DFT results

wurtzite ZnO, substitutional tellurium impurity at the oxygen site, total magnetization (μB): 0 for q = +4, 1 for q = +3, metastable minimum for q = +3
functional: r²SCAN
remark: the same atoms are lower as another defect; one charge is never the lowest (negative U); an unsure charge correction; one charge would lose its carrier to a band; such energies were too low in their lab check
vertical photoluminescence energy for electron capture at charge +4: 0.65 eV
Franck-Condon photoionization energy for hole release from charge +4: 0.61 eV

alpha-quartz SiO2 (P3221), B on Si's site next to Ge on Si's site, net spin 1 μB at charge -2 and 0 μB at charge -3, in a metastable form at charge -2
functional: r²SCAN
remark: it has rearranged away from the named sites; one charge is never the lowest (negative U); the pair isn't bound at some charges; an unsure charge correction; such energies were too low in their lab check
vertical photoluminescence energy for electron capture at charge -2: 0.85 eV
optical ionization energy (vertical) for electron detrapping from charge -3: 3.51 eV
photon energy of vertical emission on hole capture at charge -3, if radiative: 3.10 eV
Franck-Condon photoionization energy for hole release from charge -2: 5.76 eV

w-AlN, substitutional technetium impurity at the aluminum site, total magnetization (μB): 4 for q = 0, 5 for q = -1, metastable minimum for q = 0
functional: r²SCAN
remark: such energies were too low in their lab check
vertical photoluminescence energy for electron capture at charge 0: 0.96 eV
optical ionization energy (vertical) for electron detrapping from charge -1: 2.64 eV
photon energy of vertical emission on hole capture at charge -1, if radiative: 2.26 eV
Franck-Condon photoionization energy for hole release from charge 0: 3.95 eV

A-La2O3, substitutional tin impurity at the lanthanum site, total magnetization (μB): 0 for q = -1, 1 for q = -2, metastable minimum for q = -1
functional: HISS
remark: one charge is never the lowest (negative U); the host also self-traps holes; such values missed their lab check
photon energy of vertical emission on hole capture at charge -2, if radiative: 3.60 eV

antiferrodistortive TiSrO3, substitutional ruthenium impurity at the titanium site, total spin moment of 2 μB in the +2 charge state and 3 μB in the +1 charge state
functional: HSE06
remark: depends on the cell's size; may include a distortion of the host itself; such energies were too low in their lab check
vertical photoluminescence energy for electron capture at charge +2: 2.09 eV
Franck-Condon photoionization energy for hole release from charge +2: 1.26 eV

m-HfO2, oxygen-site vacancy complexed with a substitutional tungsten impurity at the hafnium site, oxygen site having 3 hafnium neighbours, mean distance 2.08 Å, excess of spin-up over spin-down worth 2 μB at charge 0 and 3 μB at charge -1, charge 0 relaxed to a metastable form
functional: HSE06
remark: the host also self-traps holes; such energies were too low in their lab check
photon energy of vertical emission on hole capture at charge -1, if radiative: 3.31 eV
Franck-Condon photoionization energy for hole release from charge 0: 5.35 eV

rutile TiO2, titanium-site vacancy, total magnetization (μB): 0 for q = -2, 1 for q = -3, metastable minimum for q = -3
functional: r²SCAN
remark: one charge is never the lowest (negative U); one charge would lose its carrier to a band; depends on the cell's size; the host also self-traps holes; such energies were too low in their lab check
photon energy of vertical emission on hole capture at charge -3, if radiative: 2.00 eV

monoclinic ZrO2 (P21/c), Au on Zr's site, net spin 1 μB at charge 0 and 0 μB at charge -1
functional: HISS
remark: one charge is never the lowest (negative U); the host also self-traps holes; such values missed their lab check
photon energy of vertical emission on hole capture at charge -1, if radiative: 0.20 eV
Franck-Condon photoionization energy for hole release from charge 0: 3.24 eV

hexagonal GaN, gallium-site vacancy complexed with a substitutional sulfur impurity at the nitrogen site, total magnetization (μB): 3 for q = +1, 2 for q = 0, metastable minimum for q = 0
functional: HISS
remark: the spin is unsure; such values missed their lab check
vertical photoluminescence energy for electron capture at charge +1: 1.73 eV
optical ionization energy (vertical) for electron detrapping from charge 0: 3.14 eV
photon energy of vertical emission on hole capture at charge 0, if radiative: 0.92 eV
Franck-Condon photoionization energy for hole release from charge +1: 2.33 eV

diamond cubic Si, tin substitutional complexed with a selenium substitutional, total spin moment of 0 μB in the +2 charge state and 1 μB in the +1 charge state
functional: r²SCAN
remark: such energies were too low in their lab check
vertical photoluminescence energy for electron capture at charge +2: 0.46 eV
optical ionization energy (vertical) for electron detrapping from charge +1: 0.53 eV
photon energy of vertical emission on hole capture at charge +1, if radiative: 0.25 eV
Franck-Condon photoionization energy for hole release from charge +2: 0.31 eV

4H-SiC (P63mc), N on C's site next to a vacancy of C, on the hexagonal site of C and the quasi-cubic site of C, net spin 1 μB at charge 0 and 0 μB at charge -1
functional: HISS
remark: such values missed their lab check
vertical photoluminescence energy for electron capture at charge 0: 0.66 eV
optical ionization energy (vertical) for electron detrapping from charge -1: 1.80 eV
photon energy of vertical emission on hole capture at charge -1, if radiative: 1.89 eV
Franck-Condon photoionization energy for hole release from charge 0: 3.02 eV

β-Ga2O3 (C2/m), Li on Ga's site next to interstitial H, on the Ga site with 4 O neighbours at a mean 1.84 Å, net spin 1 μB at charge 0 and 0 μB at charge -1
functional: HSE06
remark: the host also self-traps holes; such energies were too low in their lab check
photon energy of vertical emission on hole capture at charge -1, if radiative: 0.30 eV
Franck-Condon photoionization energy for hole release from charge 0: 2.71 eV

cubic Y2O3, substitutional germanium impurity at the yttrium site, at the Y site with 6 O neighbors (average distance 2.28 Å), spin moment 0 μB in the +1 charge state and 1 μB in the 0 charge state
functional: HISS
remark: one charge is never the lowest (negative U); the host also self-traps holes; such values missed their lab check
photon energy of vertical emission on hole capture at charge 0, if radiative: 2.20 eV

ZrHfO4 (Pc), interstitial hydrogen atom complexed with a substitutional yttrium impurity at the zirconium site, total magnetization (μB): 1 for q = +1, 0 for q = 0, metastable minimum for q = 0
functional: DD-r2SCAN
remark: the same atoms are lower as another defect; such values missed their lab check
vertical photoluminescence energy for electron capture at charge +1: 4.07 eV

C (Fd-3m), Au on C's site, net spin 2 μB at charge +1 and 3 μB at charge 0
functional: HSE06
remark: the spin is unsure; such energies were too low in their lab check
vertical photoluminescence energy for electron capture at charge +1: 3.44 eV
optical ionization energy (vertical) for electron detrapping from charge 0: 3.78 eV
photon energy of vertical emission on hole capture at charge 0, if radiative: 1.51 eV
Franck-Condon photoionization energy for hole release from charge +1: 1.85 eV

β-Si3N4 (P63/m), B on Si's site next to C on N's site, on the N site with 3 Si neighbours at a mean 1.74 Å, net spin 1 μB at charge -1 and 0 μB at charge -2, in a metastable form at charge -1
functional: HSE06
remark: the pair isn't bound at some charges; such energies were too low in their lab check
vertical photoluminescence energy for electron capture at charge -1: 1.90 eV
optical ionization energy (vertical) for electron detrapping from charge -2: 3.50 eV
photon energy of vertical emission on hole capture at charge -2, if radiative: 2.27 eV
Franck-Condon photoionization energy for hole release from charge -1: 3.86 eV

tetragonal HfSiO4 (I4_1/amd), substitutional titanium impurity at the hafnium site, total spin moment of 1 μB in the +1 charge state and 0 μB in the 0 charge state
functional: HSE06
remark: such energies were too low in their lab check
vertical photoluminescence energy for electron capture at charge +1: 5.57 eV
Franck-Condon photoionization energy for hole release from charge +1: 1.68 eV